Computed values

diffusion of the pair of substitutional As and a vacancy on Si sites in bulk MnP-type NiSi by RPBE (remark: not checked against measurements) → migration barrier Em 1.39 eV
the reaction Al(EtCp)Cl2* → Al(EtCp)Cl* + Cl* on Al/Ru-terminated RuAl(110) by rev-vdW-DF2 (remark: this method missed its lab check) → ETS relative to the gas-phase reactant -3.04 eV
gaseous Si(iPr)Cl3, name: trichloro(isopropyl)silane by G0W0@ωB97X-D3(BJ)//ωB97X-D3(BJ) → ionisation energy of occupied level 1, counted from the highest, degenerate levels grouped 11.1 eV, ionisation energy of occupied level 2, counted from the highest, degenerate levels grouped 11.7 eV, ionisation energy of occupied level 3, counted from the highest, degenerate levels grouped 12.1 eV, ionisation energy of occupied level 4, counted from the highest, degenerate levels grouped 12.7 eV, ionisation energy of occupied level 5, counted from the highest, degenerate levels grouped 12.7 eV, ionisation energy of occupied level 6, counted from the highest, degenerate levels grouped 12.8 eV
reaction Mo(C6H6)2(g) + 2/3 Si3H8(g) → MoSi2(s) + C6H6(g) + 3 C2H2(g) + 8/3 H2(g) by RPBE//rev-vdW-DF2 (remark: this method missed its lab check, putting depositions too far uphill) → ΔEel for the reaction 3.25 eV, thermodynamic driving force as ΔG of reaction at 200 °C, each gas at 1 bar -0.46 eV, thermodynamic driving force as ΔG of reaction at 300 °C, each gas at 1 bar -1.15 eV, thermodynamic driving force as ΔG of reaction at 400 °C, each gas at 1 bar -1.85 eV
hydroxylated monoclinic HfO2(001), with 7.6 bridging OH per nm², band of the antisymmetric Hf-O stretch of O bonded to two Hf and Mo (mixed with the Hf-O stretch of O bonded to two Hf and Mo; antisymmetric Mo-O stretch of O bonded to two Hf and Mo; the lower in wavenumber of 2 such; one mode per cell) at the reacting site after the step O-H* + O-MoO2Cl* → (O)2MoO2* + HCl (earlier: MoO2Cl2 binds at O-H and loses Cl as HCl), 1.1 nm² cell by GGA-PBEsol (remark: the product may have lower forms) → mean bond distance of the stretching bonds 2.068 Å
gaseous Ru(CO)2(PF3), name: dicarbonyl(trifluorophosphine)ruthenium by G0W0@ωB97X-D3(BJ)//ωB97X-D3(BJ) (remark: not checked against measurements) → ionisation energy of occupied level 13, counted from the highest, degenerate levels grouped 19.1 eV, ionisation energy of occupied level 14, counted from the highest, degenerate levels grouped 19.2 eV, ionisation energy of occupied level 15, counted from the highest, degenerate levels grouped 22.5 eV, ionisation energy of occupied level 16, counted from the highest, degenerate levels grouped 34.7 eV, ionisation energy of occupied level 17, counted from the highest, degenerate levels grouped 38.2 eV, ionisation energy of occupied level 18, counted from the highest, degenerate levels grouped 39.7 eV
SiC in P63mc, 6H polytype, in tension along [2-1-10], other stresses relaxed by r²SCAN → volumetric strain at a tensile strain of 15% 9.8 %, volumetric strain at a tensile strain of 17.5% 11.3 %, volumetric strain at a tensile strain of 20% 12.7 %, volumetric strain at a tensile strain of 22.5% 13.9 %, volumetric strain at a tensile strain of 25% 14.9 %, volumetric strain at a tensile strain of 27.5% 15.7 %
NO adsorbed on β-Si3N4(0001) with 6.0 OH and 6.0 NH per nm², coverage 0.67 per nm², intact by RPBE-D3//r2SCAN+rVV10 (remark: not checked against measurements; the surface is metastable, as it has a lower form) → adsorption energy E_ads (negative = exothermic) -0.17 eV
aqueous cleavage of the Si-O bond of SiF-O at a corner of the prism Si6O9, on the edge between its two triangles, whose other corners bear H (a cluster model of SiO2) by HF2⁻, 3 further explicit waters, etchant at 1 mol/L, associative path by PBE0-D3(BJ)/SMD//B3LYP-D4 (remark: this method missed its lab check) → ΔG(TS4) vs. separated reactants (Si–O cleavage, 25 °C) 14.3 kJ/mol, relative Gibbs energy of the post-reaction complex (25 °C, separated reactants as zero) -9.3 kJ/mol
Cu substituting for Si at the coincidence interface of Si-terminated CoSi2(111) with N-terminated wurtzite AlN(000-1), one solute atom per 1.10 nm², matched at 9:13 surface cells, rotated by 13.9°, AlN strained by 0.7% and 0.7% by r²SCAN (remark: not checked against measurements; an idealized interface, with no sites tried inside the AlN; the conductor would break within itself first; includes a transfer of charge that parted faces wouldn't have) → ΔE_seg (substitutional site in bulk CoSi2 → AlN fracture surface, < 0 if bound) -0.48 eV
Si(100)-(2×1) with every dimer capped by one OH and one H, the OH groups aligned on one side of the row, C atom (in a molecule with no bond to the surface; bonded to H, C and N; one of 2 alike) of intact adsorbed 1,3-dimethylimidazol-2-ylidene, coverage 0.85 per nm² by HSE06 ΔSCF on r2SCAN+rVV10 geometries (remark: not checked against measurements; the surface is metastable, as it has a lower form; at best metastable, as a reacted form is lower) → core-level C 1s binding-energy shift (relative to C bonded to H, C and N in gaseous IMe) 0.34 eV
bare GaAs(110) surface, surface Ga atom (bonded to 3 As, and to S of the adsorbate; 0.4 Å below the adsorbate-free surface's top heavy atom) beside intact adsorbed H2S, coverage 0.74 per nm² by r2SCAN ΔSCF on r2SCAN+rVV10 geometries (remark: its lab check passed, but had no case like this) → Ga 2p3/2 core-level shift with respect to the substrate line 0.11 eV, Ga 2p3/2 initial-state shift vs. the substrate line -0.12 eV, relaxation contribution to the Ga 2p3/2 chemical shift with respect to the substrate peak 0.23 eV
CdTe in F-43m, in compression along [110], other stresses relaxed by r²SCAN → lowest elastic wave modulus when strained 8% in compression 2.8 GPa, lowest elastic wave modulus when strained 10% in compression 1.1 GPa
amorphous In-Zn-O with In:Zn = 5:1, O atom (bonded to 3 In and 1 Zn at 1.98 to 2.25 Å), defect-free, quenched sample 7 by r2SCAN with semicore states (remark: such values missed their lab check; a learned potential made the glass) → NQCC C_Q for ¹⁷O 1.78 MHz
a free-standing (111) film of 6 cation layers cut from polar orthorhombic (Pca21) HfO2, polar axis c, with 1 × (OH⁻ added on the positive face and H⁺ added on the negative face), doped with 1 Ti for Hf per 45 Å² cell, dopants in the outermost cation layer at the polarization's negative face by r2SCAN+rVV10 (remark: not checked against measurements) → effective coordination number averaged over Ti sites 5.3, mean distance from Ti to its bonded neighbours 1.976 Å, average Bader charge of Ti 2.31 e, mean bond-vector change far from the dopant atoms 0.00 Å
bare Ru(10-10) substrate, ordered monolayer of the thiol C8H18S (R-SH → RS* + ½ H2, R = octyl), 3.49 molecules per nm², 2 per cell by BEEF-vdW on rev-vdW-DF2 geometries (remark: not checked against measurements) → per-molecule reaction energy ΔEr (from the uncoated surface and gaseous reactant, ΔEr < 0 favorable) -2.43 eV, bare-substrate work function 4.96 eV
the reaction Ir(acac)(CO)* → Ir(acac)* + CO* on Ir(100), acac: acetylacetonate by harmonic transition-state theory on r2SCAN+rVV10//rev-vdW-DF2 (remark: the same calculation in rev-vdW-DF2 missed its lab check on barriers) → log10 kf(200 °C) in s⁻¹ 9.4, log10 kf(300 °C) in s⁻¹ 10.0, log10 kf(400 °C) in s⁻¹ 10.4, log10 of the reverse rate coefficient in s⁻¹ per surface site at 300 °C, for unit coverages of the reacting species 7.8
bare TiN(100) surface, C atom (in C6H14N; bonded to H, N and 2 C; one of 2 alike) of the adsorbed product of the step SiH3* → SiH2* + H* (earlier: SiH3(NiPr2) dissociates at its bond to NiPr2), coverage 0.86 per nm² by r2SCAN on r2SCAN+rVV10 geometries (remark: the product may have lower forms) → Bader effective charge of carbon in the ground state 0.40 e, initial-state ΔBE(C 1s) range across like atoms (max − min) 0.06 eV
reaction Mo(PhEt)2* → Mo(cyclo[C(CHCH3)CHCHCHCHCH])(PhEt)* + H* on Mo(321) precovered with 0.6 PhEt per nm², 1.67 nm² cell, PhEt: ethylbenzene by RPBE//rev-vdW-DF2 (remark: any barrier to entering the layer is left out) → ETS relative to the gas-phase reactant -1.43 eV
diamond(001)-2×1, otherwise covered with H, reaction H(g) + SiH2Cl* → SiH2* + HCl(g) (abstraction by a radical) at a surface C atom, a neighbouring C bears H, 1.01 nm² cell by r2SCAN+rVV10 (remark: not checked against measurements) → adsorption energy of the reactant before it reacts (negative values mean binding) -0.10 eV, energy of the separated products relative to the separated reactants 0.26 eV, reaction energy from separated reactants to adsorbed products, before desorption 0.10 eV, E_des of the gaseous product 0.15 eV
NiAl in Pm-3m, V_Ni–I complex, I next to 8 Al and 6 Ni, including the vacancy's formation, I taken from I2 gas, removed Ni referred to the pure element by RPBE on rescaled r2SCAN geometries (remark: not checked against measurements) → heat of solution without zero-point correction 6.37 eV, ZPE-corrected solution energy (ZPE from r2SCAN) 6.39 eV
a shorted capacitor of monoclinic (P21/c) ZrO2 (001) between Ni(001) electrodes, 8 cation planes thick, clamped to the polar phase's lattice, twofold axis a along the polar phase's long axis, fcc Ni strained to fit the film, abrupt single-domain model by r2SCAN+rVV10 (remark: not checked against measurements) → strength of the electric field in the film perpendicular to its plane 0.1 MV/cm
AlN(0001) with a 3:4 ratio of adsorbed F to top-layer Al, surface Al atom (bonded to 3 N; 1.8 Å below the adsorbate-free surface's top heavy atom; one of 2 alike) beside intact adsorbed aniline, coverage 1.00 per nm² by r2SCAN ΔSCF on r2SCAN+rVV10 geometries (remark: its lab check passed, but had no case like this; the slab has an unscreened polarization field; the slab's own field lowers the top's lines by roughly 0.55 eV against the substrate's; a bond of the surface opens) → Al 2p3/2 core-level shift with respect to the substrate line 0.56 eV, Al 2p3/2 initial-state shift vs. the substrate line 0.62 eV
amorphous In-Ga-Zn-O (In:Ga:Zn = 2:1:3), In atom (bonded to 5 O; 2.32 Å from the defect) at interstitial H (charge -1; as a hydroxyl; nearest metals In at 2.3 Å, In at 2.5 Å, Zn at 2.5 Å, Zn at 2.6 Å and Zn at 2.7 Å) by LAK on r2SCAN geometries (remark: such values missed their lab check, which had only other elements; a learned potential made the glass; metals trap two of the electrons, and in HSE06 such forms are almost never as stable as charge +1) → ¹¹⁵In nuclear quadrupole coupling constant (C_Q) 125 MHz
gaseous SbO2F, name: fluorodioxoantimony by G0W0@ωB97X-D3(BJ)//ωB97X-D3(BJ) (remark: not checked against measurements) → ionisation energy of occupied level 2, counted from the highest, degenerate levels grouped 12.7 eV, ionisation energy of occupied level 3, counted from the highest, degenerate levels grouped 13.4 eV, ionisation energy of occupied level 4, counted from the highest, degenerate levels grouped 13.8 eV, ionisation energy of occupied level 5, counted from the highest, degenerate levels grouped 15.9 eV, ionisation energy of occupied level 6, counted from the highest, degenerate levels grouped 16.3 eV, ionisation energy of occupied level 7, counted from the highest, degenerate levels grouped 19.2 eV
Ta4N3 in I4/mmm, migration of the C interstitial, on the way C takes a site of N and pushes that atom out, at the highest saddle for diffusion within the (001) plane, C next to 5 Ta, host N displaced off the lattice sites by r²SCAN → minimum C-Ta distance 1.93 Å, d(C–nearest occupied ideal Ta site) 1.42 Å, distance from C to the nearest N vacancy 1.6 Å, carbon hopping distance 3.06 Å
CH3CH(CH3)O* → CH3C(CH3)O* + H* on Co(0001) by rev-vdW-DF2 (remark: not checked against measurements) → reaction energy at infinite separation of the adsorbed species 0.31 eV
bare tetragonal SrTiO3(001), SrO-ended, after 5.0 O per nm² were each replaced by 2 Br, 1.21 nm² cell by r2SCAN+rVV10 (remark: a rebuilt layer, which a real surface needn't reach; from a provisional projection) → mean ICOHP of the intact Ti–O back bonds before modification, for surface Ti bonded to 1 Br of the added atoms -4.44 eV, average Ti-O back-bond ICOHP after surface modification (unbroken bonds, surface Ti with 1 added Br) -4.87 eV
Ho-doped polar orthorhombic Hf0.5Zr0.5O2 (Pca2₁) with Ho on 12.5% of cation sites and charge-compensating vacancies on 3.12% of O sites, stress-free, one quasi-random Hf14Zr14Ho4O62 cell, single domain, axis 1 the long one and 3 along the polarization as counted from fluorite by DFT-LDA (remark: not checked against measurements; functionals disagree widely) → d33 -2.0 pm/V, thin-film piezoelectric coefficient d33,f along c, substrate-clamped -1.89 pm/V
adsorbate-free Ta(110), surface Ta atom (bonded to 10 Ta, and to Cl of the adsorbate; level with the adsorbate-free surface's top heavy atom; one of 6 alike) beside intact adsorbed HfCl4, coverage 0.81 per nm² by r2SCAN on r2SCAN+rVV10 geometries (remark: partly dissociated, with a bond stretched by over 18%) → Bader effective charge of tantalum in the ground state 0.06 e, Bader atomic charge q(Ta) in the core-hole final state, hole charge counted -0.62 e, initial-state ΔBE(Ta 4f7/2) range across like atoms (max − min) 0.16 eV
SiHI2(a) → SiHI(a) + I(a) on CoSi2(110)-Co/Si by rev-vdW-DF2 (remark: not checked against measurements) → reaction energy at infinite separation of the adsorbed species -0.24 eV
HfSiO4 in I41/amd, Mn on Hf's site, charge 0, spin 3/2, about C2v symmetry, nucleus: O with 1 Si at 1.65 Å, 1 Mn at 1.92 Å and 1 Hf at 2.37 Å, 1.92 Å from the atom with the most spin, mean of 2 alike by HSE → PAW-sphere p spin population of the atom -0.016 electrons